First-principles data

Task: estimate the ωB97M-V/SMD//B3LYP-D4 result for the rupture of the Zr–N bond of Zr(OH)3-NH2 (a molecular model of the oxidised surface of zirconium nitride) by the HF2⁻ anion in water (3 additional explicit waters, etchant concentration 1 mol/L, via initial coordination of the entering group to the metal) (remark: this method missed its lab check; the metal has fewer neighbors than in many solids, so may react far more easily than its film; the metal may hold too few waters; ωB97M-V's barriers on metals are below measured ones).
Answer: ΔG‡ at 25 °C (maximum rise in G from the reactants or any prior minimum) 44.4 kJ mol⁻¹ and log10 of the reaction rate per bond in 1/s from the Eyring equation at 25 °C with 1 M etchant 5.0

Task: estimate the optB88-vdW//rev-vdW-DF2 result for the elementary step *Al(CH3) + *H → *Al + *CH4 over Ru(10-11) (remark: the same calculation in rev-vdW-DF2 missed its lab check; a lower path, on which other bonds change too, may exist).
Answer: energy barrier measured from the isolated adsorbed reactants 1.75 eV

Q: What does PBEsol + transition-state theory with r2SCAN vibrations give for Si vacancy in Ni2Si in Pnma (remark: the same calculation in r2SCAN missed its lab check on diffusion in compounds; a lower path may exist)?
A: The log10 Dd ∥ c (defect diffusivity in cm²/s, T = 300 °C) is -21.1.

Task: estimate the RPBE result for near-interface oxygen vacancy in a-HfO2/a-Al2O3 (0.9 Å into the amorphous Al2O3 from interface 1, total charge 0, reaction: the O vacancy + H2 → 2 H on its cations) (remark: one path at one site in one model; not checked against measurements).
Answer: energy barrier from the initial state to the transition state 0.21 eV

Task: estimate the ωB97M-V//ωB97X-D3(BJ) result for the gas-phase DEA reaction GaCl(OH) + e⁻ → Ga(OH) + Cl⁻ (remark: not checked against measurements).
Answer: thermochemical onset at 0 K -1.51 eV

Task: estimate the r2SCAN+rVV10 result for an N atom (in C6H18N3Sn; bonded to 2 C and Sn, and to Al of the surface) of reacted Sn(NMe2)4 (split into C6H18N3Sn (on Al and Ru) and C2H6N (on Al and Ru)) on bare RuAl(110) (coverage 1.00 per nm²) (remark: other products may be lower).
Answer: interatomic distance between bonded N and C atoms 1.47 angstrom, interatomic distance between bonded N and Sn atoms 2.29 angstrom, distance from adsorbate N to the bonded surface Al atom 2.05 angstrom and height along the surface normal, measured from the adsorbate-free slab's topmost heavy atom 2.3 angstrom

Q: What does RPBE//rev-vdW-DF2 give for the CH3NC/Mo(321) adsorption system (remark: the same calculation in rev-vdW-DF2 missed its lab check)?
A: The formation energy referenced to gas-phase CH4, NH3 and H2 is 2.14 eV.

Task: estimate the r2SCAN+rVV10 result for wurtzite AlN with B on 4.17% of the cation sites ((0001) film at -1% biaxial strain, one quasi-random Al46B2N48 cell).
Answer: mean in-plane Born effective charge of Al (plane normal to c) 2.53 e, mean Z*∥(Al), parallel to c 2.68 e, mean in-plane Born effective charge of B (plane normal to c) 2.37 e, mean Z*∥(B), parallel to c 2.35 e, mean in-plane Born effective charge of N (plane normal to c) -2.52 e and mean Z*∥(N), parallel to c -2.67 e

Task: estimate the r²SCAN result for Au_i in β-silicon nitride (at the lowest point of the migration energy curve) (remark: not checked against measurements).
Answer: lowest principal elastic dipole moment at charge +1 and EF = Ev (positive sign: defect expands the lattice) 3.9 eV, intermediate principal double-force moment of the defect (elastic dipole, positive = expansive), charge +1, Fermi level at the top of the valence band 9.5 eV and most positive principal value of the elastic dipole tensor for charge state +1, Fermi level pinned at the VBM (positive for an expansive defect) 9.5 eV

Task: estimate the r²SCAN result for an O atom (bonded to 2 Ga and 2 Zn; 2.88 Å from the defect) at an O vacancy holding one H (charge -1; as H on metal; the missing O was bonded to 2 Ga and 1 Zn; nearest metals Ga at 1.4 Å, Zn at 1.5 Å, Ga at 2.1 Å, Zn at 3.1 Å and Ga at 3.3 Å) in amorphous Ga-Zn oxide (Ga:Zn = 2:1) (remark: not checked against measurements; a learned potential made the glass; metals trap two of the electrons, and in HSE06 such forms are almost never as stable as charge +1; without the cell's charged background, about 0.2 eV higher per unit of positive charge; with the core hole its sign may differ).
Answer: initial-state contribution to the O 1s binding energy shift from the average over O atoms in the defect-free film 0.18 eV and initial-state O 1s core-level shift (CLS) from the same atom's binding energy in the pristine structure -0.14 eV

Q: What does r2SCAN with semicore states give for an O atom (bonded to 3 In and 1 Zn at 2.10 to 2.28 Å) in a-InGaZnO4 (cooling rate 270 K/ps) (quenched, defect-free, sample ID 2) (remark: such values missed their lab check; a learned potential made the glass)?
A: The ¹⁷O C_Q is -3.32 MHz.

Task: estimate the optB88-vdW//r2SCAN+rVV10 result for the reaction O-H* + Ru(acac)2(CO)2 → O-Ru(acac)(CO)2* + Hacac (Ru(acac)2(CO)2 = bis(acetylacetonato)dicarbonylruthenium) on SiOCH, modeled as methylated amorphous SiO2 with 2.8 Si-CH3 and 1.4 OH per nm² (lateral cell area: 1.45 nm²) (remark: r2SCAN+rVV10 missed its lab check on barriers; one patch of a glass that a learned potential made; the slab may have a lower form).
Answer: activation barrier from the adsorbed state 1.22 eV and TS energy relative to separated reactants -0.14 eV